DFT results

Within DFT-HSE06, a (11-20) slab of SrCuO$_6$I (space group P312, #149) (t$_{film}$ = 5.1 Å) is found to have an electron affinity (EA) of 5.09 eV.

The point defect In$_\text{Si}$ in naquite (iron monosilicide) (1/16 substitution) was studied in DFT-r2SCAN (remark: doubtful: the moment doesn't fit the electron count, so bands are partly filled on this k-mesh), where its total spin moment m$_s$ of the cell equals 17.96 μ_B and its max. atomic spin moment m$_s$ equals 1.460 μ_B.

Within DFT-HSE06, the point defect Se$_\text{Br}$ (6-fold site) in ordered Rb$_{0.5}$Li$_{0.5}$Br (space group P4/nmm, #129) (1/16 substitution) (remark: doubtful: the cell's symmetry or starting geometry may have kept it from a lower structure) is found to have a substitution energy E$_{sub}$ of 3.18 eV.

Cs substituting for Rb in Rb2AsH (space group Cmcm) (1 in 16) was studied in DD-RSH-CAM, where its calculated widest band gap in the vicinity of the Fermi level equals 2.533 eV and its calculated highest occupied to lowest unoccupied eigenvalue gap equals 2.533 eV.

A (10-10) slab of KBiS$_2$ (potassium bismuth sulfide) (space group P-3m1, #164) (t$_{film}$ = 10.5 Å) was studied in DFT-HSE06, where its electron affinity (EA) equals 3.19 eV.

orthorhombic cobalt diselenide was studied in BEEF-vdW, where its density of states N(E) averaged over approximately E$_F$ ± 0.2 eV equals 0.855 states/eV per atom.

The neutral point defect Va$_\text{Al}$ in AgAl (space group P-3, #147) (calculated in a cell of 36 atoms) was studied in DFT-r2SCAN, where its density of states N(E) averaged over approximately E$_F$ ± 0.4 eV equals 0.249 states/eV per atom.

Within MS1, the neutral point defect Va$_\text{Ta}$ in 6H hexagonal perovskite Ba$_3$SrTa$_2$O$_9$ (30-atom cell, μ$_i$ = μ$_i$(pure element)) (remark: doubtful: it includes the strain energy of another functional's geometry) is found to have a defect formation enthalpy ΔH$_f$ of 16.38 eV.

NaHfZr2O6 (space group Cm) was studied in DFT-r2SCAN, where its mean atomic volume equals 12.8 Å3/atom.

A (110) slab of CdHg$_2$Te$_3$ (space group F222, #22) (t$_{film}$ = 9.0 Å) was studied in v2-sregTM, where its E$_{vac}$ − E$_F$ equals 4.26 eV.

A neutral Se vacancy (site 2 of 2) in Zn4Se3Te (space group Amm2) (32-atom cell, from the pure elements) was studied in DFT (LDA) (remark: doubtful: it includes the strain energy of another functional's geometry), where its defect formation enthalpy ΔH$_f$ equals 3.77 eV.

The point defect Ta$_\text{Ti}$ (site 2 of 3) in Na$_2$Ti$_6$O$_{13}$ (sodium hexatitanate) (space group P-1, #2) (1/12 substitution) was studied in DFT-r2SCAN, where its total spin moment m$_s$ of the cell equals 1 μ_B and its max. atomic spin moment m$_s$ equals 0.159 μ_B.

A sheet of ZrBrCl (space group R3m, #160) (thickness of 4 layers) was studied in HSE06+D3(BJ) (remark: doubtful), where its ionization potential equals 4.36 eV.

Within DFT-PBEsol, the point defect Al$_\text{In}$ in niobium indium carbide MAX phase (1/8 substitution) is found to have an a of 3.157 Å, a length of lattice vector c of 14.25 Å, a ⟨d⟩ from the doped site to its 12 NNs of 3.062 Å and a ΔV/V (per-atom volumes) of -0.856 %.

Within DFT-r2SCAN, MnSc2FeO6 (space group R-3) (remark: not the ground state) is found to have a ρ of 4.611 g cm⁻³, an average nearest-neighbor distance of 1.960 Å, an a of 5.275 Å, a length of lattice vector c of 13.30 Å and an average distance from Sc to its 6 nearest neighbors of 2.154 Å.

Within DFT-PBEsol, the (010) surface of In2GaP2As (space group Cm) (10.2 Å film) is found to have an electron affinity (EA) of 4.18 eV.

The point defect Mn$_\text{Si}$ in orthorhombic silicon diselenide (space group Ibam, #72) (1/12 substitution) was studied in rVV10, where its total spin moment m$_s$ of the cell equals 3 μ_B and its max. atomic spin moment m$_s$ equals 2.864 μ_B.

The neutral point defect Va$_\text{K}$ in KBe$_4$As$_3$ (space group P4/mmm, #123) (calculated in a cell of 32 atoms) was studied in DFT-r2SCAN (remark: doubtful), where its total spin moment m$_s$ of the cell equals 0.329 μ_B and its max. atomic spin moment m$_s$ equals 0.021 μ_B.

ordered Cu$_2$ZnSn$_{0.5}$Ge$_{0.5}$Se$_4$ (space group C2, #5) was studied in MACE-MPA-0 (machine-learned potential), where its mean atomic volume equals 23.3 Å3/atom.

Within DFT-r2SCAN, the neutral point defect Va$_\text{Zr}$ in ZrNbCN (space group P3m1, #156) (36-atom cell, μ$_i$ = μ$_i$(pure element)) is found to have a defect formation enthalpy ΔH$_f$ of 4.88 eV.

Within MACE-MPA-0 (machine-learned potential), the neutral point defect N$_\text{i}$ in Ni$_2$AgAl$_3$ (space group P4/mmm, #123) (24-atom cell, μ$_i$ = μ$_i$(pure element)) is found to have a defect formation enthalpy ΔH$_f$ of 0.31 eV.

The neutral point defect Va$_\text{Fe}$ (next to 4 B, 10 Fe and 1 Mn) in MnFe$_6$CoB$_4$ (space group Cmm2, #35) (calculated in a cell of 36 atoms) was studied in HSE12, where its density of states N(E) averaged over approximately E$_F$ ± 0.4 eV equals 0.227 states/eV per atom, its spin polarization ratio near the Fermi energy equals -3.07 %, its total spin moment m$_s$ of the cell equals 59.27 μ_B and its max. atomic spin moment m$_s$ equals 3.550 μ_B.

Within DFT-PBEsol, a (101) slab of Pt$_5$Zn$_4$Ga (space group P4/mmm, #123) (t$_{film}$ = 11.2 Å) is found to have a surface energy of 1.78 J m⁻².

A (110) slab of SrScCuTe$_3$ (space group Cmcm, #63) (t$_{film}$ = 4.0 Å) was studied in WC, where its ionization potential equals 4.63 eV.

The neutral point defect Ga$_\text{Pt}$ in Mg$_3$Pt$_2$PdGa$_3$ (space group P31m, #157) (27-atom cell, μ$_i$ = μ$_i$(pure element)) was studied in r2SCAN+D3(BJ)-ATM, where its defect formation enthalpy ΔH$_f$ equals 1.73 eV.

Within DFT-r2SCAN, a (110) slab of ScHfIrCo (space group F-43m, #216) (t$_{film}$ = 6.7 Å) is found to have a density of states N(E) averaged over approximately E$_F$ ± 0.2 eV of 0.636 states/eV per atom, a spin polarization ratio near the Fermi energy of -5.75 % and a max. atomic spin moment m$_s$ of 1.500 μ_B.

The point defect Sb$_\text{Se}$ in ordered Mg$_{0.5}$Cd$_{0.5}$Se (space group P-4m2, #115) (1/16 substitution) was studied in DD-r2SCANH, where its calculated highest occupied to lowest unoccupied eigenvalue gap equals 1.365 eV, its total spin moment m$_s$ of the cell equals 1 μ_B and its max. atomic spin moment m$_s$ equals 0.446 μ_B.

Within MACE-MPA-0 (machine-learned potential), Na$_2$Sc$_2$TiSn$_3$O$_{12}$ (space group R3, #146) is found to have a mean atomic volume of 12.2 Å3/atom.

The point defect Cd$_\text{Ga}$ (site 3 of 4) in ordered Ga$_{0.8}$Al$_{0.2}$P$_{0.4}$Sb$_{0.6}$ (space group R3m, #160) (1/16 substitution) was studied in r2SCAN+D3(BJ)+SOC (remark: doubtful: it includes the strain energy of another functional's geometry), where its substitution energy E$_{sub}$ equals 0.29 eV.

The neutral point defect S$_\text{Bi}$ in Y$_5$Bi$_4$S (space group I4/m, #87) (30-atom cell, μ$_i$ = μ$_i$(pure element)) was studied in DFT-r2SCAN, where its defect formation enthalpy ΔH$_f$ equals -1.74 eV.

The neutral point defect Va$_\text{Sr}$ in SrYPt$_2$Ga$_2$ (space group C2/m, #12) (calculated in a cell of 24 atoms) was studied in DFT-HSE06, where its density of states N(E) averaged over approximately E$_F$ ± 0.4 eV equals 0.502 states/eV per atom.

Within EAM (force field), a (11-20) slab of Co$_2$PdNi (space group P-6m2, #187) (t$_{film}$ = 6.4 Å) is found to have a surface energy of 1.94 J m⁻².